At the r2SCAN meta-GGA level, triclinic VRu<sub>2</sub>Ir(001) (space group No. 1) (terminated by RuIr over VIr) shows a work function of 4.90 eV. At the r2SCAN meta-GGA level, α-Ga<sub>4</sub>GeO<sub>8</sub>(001) (space group No. 12) (terminated by O over Ga) shows a filled surface states above valence top of 1.28 eV, an empty surface states below conduction bottom of 0.18 eV and a tensile surface stress averaged over directions of 2.5 N/m. According to HSE06 hybrid DFT, Al on Si's site next to La on Zr's site in ZrSiO4 (space group I41/amd) (remark: the host may rearrange around Al_Si–La_Zr(+1)) has a transition level above valence band (+1/-1) of 0.63 eV and a transition level below conduction band (+1/-1) of 5.82 eV. At the r2SCAN meta-GGA level, a neutral vacant zirconium site in h-ZrRuAs (Zr-rich conditions) shows a unrelaxed formation energy of 3.00 eV and a change of net moment of 0.0 μB. At the r2SCAN meta-GGA level, a neutral vacant fluorine site in cubic NH<sub>4</sub>BPO<sub>4</sub>F (space group No. 198) (F-rich conditions) shows a unrelaxed formation energy of 6.46 eV and a change of net moment of 1 μB. According to r2SCAN meta-GGA, hexagonal CaRh<sub>3</sub>B<sub>2</sub>(11-20) (space group No. 191) (terminated by a half layer of Rh over CaRhB<sub>2</sub>) has a surface energy of 2.19 J/m2. At the DD-RSH-CAM level, a copper antisite on the aluminum site in CuAu-ordered copper aluminium disulphide shows a transition level above valence band (-1/-2) of 2.44 eV and a transition level below conduction band (-1/-2) of 1.07 eV. At the r2SCAN meta-GGA level, rhombohedral La<sub>2</sub>Rh<sub>3</sub>Ir(10-11) (space group No. 166) (terminated by La over Rh<sub>2</sub>Ir) shows a work function of 1.93 eV. According to HSE06 hybrid DFT, a terbium antisite on the cesium site in monoclinic Cs<sub>3</sub>Tb<sub>2</sub>DyS<sub>6</sub> (space group No. 12) (4g site at (0, 0.33, 0)) (remark: further charges may be stable; 4f levels left out) has a transition level above valence band (+2/+1) of 2.58 eV and a transition level below conduction band (+2/+1) of 0.41 eV. According to r2SCAN+rVV10 with HSE06 band edges, CdInAsS (space group R3m) has a p type limit above valence band of 0.03 eV and a n type limit below conduction band of -0.51 eV. At the HSE06 hybrid DFT level, the (0001) facet of hexagonal dysprosium hexacyanocobaltate(III) (DyCo(CN)<sub>6</sub>) (space group No. 194) (terminated by a half layer of Co over 3 C, from the bulk band edges) (remark: 4f levels left out) shows an ionization energy of 8.63 eV. According to HSE06 hybrid DFT, arsenic on the germanium site in monoclinic Ge<sub>2</sub>SeS (space group No. 11) (Wyckoff 2e, x = 0.11, y = 0.25, z = 0.37) has a transition level above valence band (+1/-1) of 1.04 eV and a transition level below conduction band (+1/-1) of 0.51 eV.